Calculated properties

Calculations on a Ga atom (bonded to 4 O at 1.83 to 1.86 Å) in amorphous InGaZnO4 of low density (5.53 g/cm³) (defect-free, quenched sample 1) with LAK on r²SCAN geometries (remark: such values missed their lab check; a learned potential made the glass) yield a quadrupole coupling C_Q of ⁷¹Ga of 12.6 MHz.

Calculations on gaseous Al(SH)3 (name: tris(sulfanyl)aluminium) with ωB97M-V//ωB97X-D3(BJ) yield a change in the cation's energy on relaxing from the neutral's geometry of -0.56 eV.

Calculations on Ge-site La in α-germanium(II) telluride with r²SCAN+rVV10 with HSE06 band edges (remark: a further charge may be stable; this method missed its lab check) yield a highest stable charge of 1 e and a lowest stable charge of 0.00 e.

Calculations on an N atom (bonded to 2 C, and to Si of the surface) of intact adsorbed pyridine on Si(100)-(2×1), with one F on each dimer atom (coverage 0.85 per nm²) with r²SCAN+rVV10 (remark: at best metastable, as a reacted form is lower) yield a shortest bond length N-C of 1.34 Å, a longest bond length N-C of 1.35 Å, a bond length N-Si (to the surface) of 1.93 Å and a height above the adsorbate-free surface's top heavy atom of 0.3 Å.

Calculations on substitutional O in diamond-cubic germanium (at the measured lattice, charge -2, atom: Ge with 1 O at 1.83 Å and 3 Ge at 2.44 to 2.56 Å, 1.8 Å from the defect) with r²SCAN ΔSCF (remark: such values missed their lab check; one k-point can split like atoms by about 0.3 eV) yield an initial-state part of the Ge 2p shift (relative to the perfect crystal) of -0.03 eV and a final-state (screening) part of the Ge 2p shift (relative to the perfect crystal) of 0.18 eV.

Calculations on a two-atom system of uncharged Mn and Se in free space (lowest electronic state found, head-on collision, by centre-of-mass energy) with scalar-relativistic LDA (remark: not checked against measurements) yield a distance of closest approach (at 1 eV) of 1.632 Å, a distance of closest approach (at 3 eV) of 1.574 Å, a distance of closest approach (at 10 eV) of 1.442 Å, a distance of closest approach (at 30 eV) of 1.251 Å, a distance of closest approach (at 100 eV) of 1.005 Å and a distance of closest approach (at 300 eV) of 0.784 Å.

Calculations on the reaction O-Hf(OMe)3* + H2O + H2O → O-Hf(OH)(OMe)2* + MeOH + H2O (co-reactant's ligand exchange; following O-H* + Hf(OMe)4 → O-Hf(OMe)3* + MeOH; the grafted Hf is bonded to one O and one OH of the surface) on SiO2(101) surface (α-cristobalite) bearing 4.9 OH/nm² as single silanols (1.63 nm² cell) with transition-state theory on ωB97M-V//r²SCAN+rVV10 (remark: r2SCAN+rVV10 missed its lab check on barriers; a lower path may exist; the products lie above the transition state) yield a log10 of the rate constant of crossing the barrier in s⁻¹ (from the adsorbed state, 100 °C) of 6.3, a log10 of the rate constant of crossing the barrier in s⁻¹ (from the adsorbed state, 200 °C) of 7.7, a log10 of the rate constant of crossing the barrier in s⁻¹ (from the adsorbed state, 300 °C) of 8.6 and a log10 of the rate constant of crossing the barrier in s⁻¹ (from the adsorbed state, 400 °C) of 9.3.

Calculations on the gas-phase dissociative ionization e⁻ + GeH2MeCl → GeH2Me⁺ + Cl + 2 e⁻ with CCSD(T)//ωB97X-D3(BJ) (remark: not checked against measurements) yield a thermochemical threshold energy at 0 K of 11.56 eV.

With B2GP-PLYP-D3(BJ)//ωB97X-D3(BJ), we obtain for gaseous Ir(NH2)2⁺ (triplet, cation of: diamidoiridium) (remark: the singlet is spin-contaminated, so the true gap is probably about twice this; a ground state's spin is unsure) an electronic energy of the singlet relative to the triplet of 0.16 eV.

Calculations on solid Ru(C6H5O)(C5H5) (C6H5O has SMILES [O-]C=C1C=CC=C1) (molecular crystal, space group P212121, 4 formula units per primitive cell, hypothetical packing copied from the Fe analogue) with rev-vdW-DF2 (remark: this method missed its lab check on differences between like compounds; probably too high, as the crystal has no thermal expansion or disorder) yield a sublimation entropy at 298 K and 1 bar of 210 J/(mol K).

Calculations on a rock-salt MgO supercell with 4 of its 16 Mg atoms replaced by Be (one quasi-random cell, (111) film clamped to the lattice of VN, space group P1, pseudocubic axes a ≤ b ≤ c) with r²SCAN+rVV10 (remark: not checked against measurements; for one orientation of the dopants) yield a lattice constant a of 4.093 Å, a lattice constant b of 4.118 Å, a lattice constant c of 4.193 Å, a volume per formula unit of 17.66 Å³ and a largest deviation of a cell angle from 90° of 2.0 degrees.

With transition-state theory on optB88-vdW//r²SCAN+rVV10, we obtain for the reaction Zr(NMe2)4 → C8H23N4Zr* + H* (by C-H scission, on the surface's metal atoms; Zr(NMe2)4 = tetrakis(dimethylamido)zirconium) at a full inhibitor layer of butanethiol (bound by BuSH → C4H9S* + ½ H2; 5.6 per nm²) on bare TiN(100) surface (1.78 nm² cell, gas at 10 Pa) (remark: not checked against measurements; from a constrained structure, not a true saddle; the inhibitors move aside, over an unknown barrier; the reference layer relaxed to a lower form; with estimated vibrations) a Arrhenius activation energy of the reaction from the adsorbed state (250 °C) of 4.90 eV, a log10 of the rate constant of the reaction from the adsorbed state in s⁻¹ (250 °C) of -39.8 and a log10 of the reaction probability per collision (250 °C) of -52.7.

With PBEsol, we obtain for monoclinic P21/c Hf0.5Zr0.5O2 with 6.25% cation-site La doping and 1.56% of O sites vacant for charge compensation (clamped to the polar phase's (001) plane at 0% biaxial strain, in its own lowest orientation, one quasi-random Hf15Zr15La2O63 cell) (remark: not checked against measurements) an energy relative to the polar Pca21 film of -23.4 meV per formula unit.

Calculations on shear displacement of 1/6[11-2] across the (111) slip plane in palladium (Pd) (Fm-3m) with r2SCAN (remark: not checked against measurements) yield a unstable stacking fault energy (relaxed only along the normal) of 229 mJ/m², a fraction of the slip at the energy's maximum (relaxed only along the normal) of 0.6, a greatest restoring stress (relaxed only along the normal) of 3.76 GPa and a fault energy after the whole slip (relaxed only along the normal) of 161 mJ/m².

With r²SCAN ΔSCF on r²SCAN+rVV10 geometries, we obtain for a surface Ni atom (bonded to 4 Si, and to C of the adsorbate; level with the adsorbate-free surface's top heavy atom) beside reacted EtCOOH (split into C3H5O (on Ni and Si) and OH (on Si)) on clean NiSi(010) (Pnma setting, b the shortest axis) (coverage 0.89 per nm²) (remark: its lab check passed, but had no case like this; the thin slab distorts; the surface is metastable, as it has a lower form; its calibration, in a metal, may not carry over; other products may be lower) a core-level Ni 2p3/2 binding energy (from the Fermi level, calibrated to one measured line) of 852.99 eV.

With r²SCAN+rVV10//rev-vdW-DF2, we obtain for the Cu-Al compound Cu2Al3 (P-3m1) a harmonic enthalpy of formation at 298 K of -0.186 eV/atom.

With transition-state theory with Eckart tunneling on PBE0-D3(BJ)//ωB97X-D3(BJ), we obtain for the gas-phase protolysis BF3 + HCl → BClF2 + HF (remark: the same calculation in ωB97M-V missed its lab check on rates) a log10 of the rate constant in cm³ molecule⁻¹ s⁻¹ (100 °C, high-pressure limit) of -27.2, a log10 of the rate constant in cm³ molecule⁻¹ s⁻¹ (200 °C, high-pressure limit) of -24.1, a log10 of the rate constant in cm³ molecule⁻¹ s⁻¹ (300 °C, high-pressure limit) of -22.1 and a log10 of the rate constant in cm³ molecule⁻¹ s⁻¹ (400 °C, high-pressure limit) of -20.6.

Calculations on an O atom (bonded to 4 Zn; 3.37 Å from the defect) at interstitial H (charge +1; as a hydroxyl; nearest metals Zn at 2.5 Å, Zn at 2.5 Å, Zn at 2.6 Å, Zn at 2.6 Å and Zn at 2.6 Å) in amorphous In-Zn-O with In:Zn = 1:3 with HSE06 on r²SCAN geometries (remark: such values missed their lab check; a learned potential made the glass; includes a lasting rearrangement of the glass) yield a quadrupole coupling C_Q of ¹⁷O of 4.60 MHz.

Calculations on a freestanding (111)-oriented ZrO2 thin film 5 cation layers thick, cut from the ferroelectric orthorhombic Pca2_1 phase (polar axis c, with 2 × (OH⁻ added on the positive face and H⁺ added on the negative face) per 46 Å² cell) with r²SCAN+rVV10 (remark: not checked against measurements) yield an energy of the crystal that it was cut from relative to the bulk monoclinic (P21/c) phase of 34.8 meV per cation.

With LDA, we obtain for an antiparallel bilayer of HfSe2 in AbC CbA stacking (under a vertical pressure of 1 GPa, sites lettered from the bottom, anions in capitals) (remark: not checked against measurements) an energy (enthalpy) relative to AbC AcB stacking of 94.83 meV per unit cell and an interlayer spacing between the facing atomic planes of 3.357 Å.

With r2SCAN, we obtain for Au_Cu at the (111) CTB in copper (Cu) (Fm-3m) a Bader charge of Au (on the site nearest the fault plane) of -0.58 e, a distance from Au to its nearest atom (on the site nearest the fault plane) of 2.588 Å, a Bader charge of Au (far from the fault) of -0.58 e, a distance from Au to its nearest atom (far from the fault) of 2.588 Å and a relaxation volume (far from the fault) of 7.0 Å³.

Calculations on the gas-phase reaction GaCl2(NEtMe) → GaCl2 + NEtMe with a collision-limit estimate on ωB97M-V//PBE0-D3(BJ) (remark: not checked against measurements) yield a log10 of an upper bound on the high-pressure rate constant in s⁻¹ (200 °C) of -14.0, a log10 of an upper bound on the high-pressure rate constant in s⁻¹ (300 °C) of -8.1 and a log10 of an upper bound on the high-pressure rate constant in s⁻¹ (400 °C) of -4.0.

Calculations on an O atom (in OH; bonded to H, and to 3 Ru of the surface) of reacted MeSO3H (split into CH3O2S (on Ru) and OH (on Ru)) on bare Ru(0001) surface (coverage 0.99 per nm²) with r²SCAN ΔSCF on r²SCAN+rVV10 geometries (remark: its lab check passed, but had no case like this; other products may be lower) yield a core-level O 1s binding energy (from the Fermi level, calibrated to one measured line) of 531.40 eV.

With r²SCAN + Boltzmann transport with electron-phonon scattering, we obtain for YHg (Pm-3m) (remark: this method missed its lab check) a phonon-limited resistivity at 295 K of 33.6 μΩ cm and an electron mean free path at 295 K, as ρλ over the phonon-limited resistivity of 3.76 nm.

With r2SCAN, we obtain for an extra Al atom in porous organosilicate glass (SiCOH) with two methyl groups to three Si (mean over cells' lowest sites) (remark: not checked against measurements; the glass is a bond-switching model) a transition level above valence band (+2/+1) of 0.28 eV and a transition level above valence band (+1/0) of 4.49 eV.

With HSE06, we obtain for Y on Si's site in 4H-SiC (P63mc) (in its lowest form at each charge) (remark: not checked against measurements) a relaxation volume (charge 0) of 13.9 Å³, a slope of the formation energy with tensile biaxial strain in the (001) plane (charge 0) of -417 meV/%, a slope of the formation energy with tensile strain under uniaxial stress along [100] (charge 0, minimum over orientations) of -170 meV/% and a slope of the formation energy with tensile strain under uniaxial stress along [100] (charge 0, maximum over orientations) of -155 meV/%.

Calculations on amorphous indium gallium oxide (In:Ga = 1:5 in atomic ratio) with interstitial hydrogen with DD-PBE0 (remark: a learned potential made the glass; not checked against measurements) yield a standard deviation over sites of the lowest single-hop barrier (charge +1, the proton moves to another O) of 0.38 eV.

Calculations on O-site F next to a Ga monovacancy in β-gallium sesquioxide (C2/m) (charge -1, spin 1/2, on the Ga site with 4 O at a mean 1.84 Å and the O site with 3 Ga at a mean 1.91 Å, about Cs symmetry, nucleus: Ga with 4 O at 1.83 to 1.87 Å, 3.23 Å from the atom with the most spin, mean of 2 alike) with PBEsol on HSE06 geometries (remark: the isotropic part lacks core polarization) yield an isotropic ⁶⁹Ga hyperfine coupling a of -4.19 MHz and an axial ⁶⁹Ga hyperfine coupling b (A∥ = a + 2b) of 0.39 MHz.

With ωB97M-V//ωB97X-D3(BJ), we obtain for the exchange reaction TaCl5(g) + Al(C2H5)3(g) → Ta(C2H5)Cl4(g) + Al(C2H5)2Cl(g) (remark: not checked against measurements) a reaction enthalpy at 298 K of -59.6 kJ/mol, a Gibbs energy of reaction at 100 °C and 1 bar of -64.0 kJ/mol, a Gibbs energy of reaction at 200 °C and 1 bar of -65.5 kJ/mol, a Gibbs energy of reaction at 300 °C and 1 bar of -67.0 kJ/mol and a Gibbs energy of reaction at 400 °C and 1 bar of -68.6 kJ/mol.

With HSE06 on r²SCAN geometries, we obtain for a Ga atom (bonded to 5 O at 1.89 to 1.97 Å) (the lower in coupling of 2 such) in amorphous Ga-Zn-O with Ga:Zn = 5:1 (defect-free, quenched sample 1) (remark: such values missed their lab check; a learned potential made the glass) a quadrupole coupling C_Q of ⁷¹Ga of 11.7 MHz.

With ωB97X-D3(BJ), we obtain for gaseous BHF2⁺ (doublet, much stretched, cation of: difluoroborane) (remark: DFT may falsely share the charge between the ion's pieces) a Hirshfeld charge on the B atom of 0.66 e, a Hirshfeld charge on the H atom of 0.28 e, a Hirshfeld charge on each F atom of 0.03 e, a Hirshfeld spin population on the B atom of 0.22, a Hirshfeld spin population on the H atom of 0.58 and a Hirshfeld spin population on each F atom of 0.10.

Calculations on an O atom (bonded to 1 In and 2 Ga at 1.86 to 2.20 Å) in a-InGaZnO (In:Ga:Zn = 2:2:1) (defect-free, quenched sample 2) with r2SCAN (remark: such values missed their lab check; a learned potential made the glass; the sign means little, as η is near 1) yield a quadrupole coupling C_Q of ¹⁷O of -2.38 MHz and a field-gradient asymmetry η of 0.97.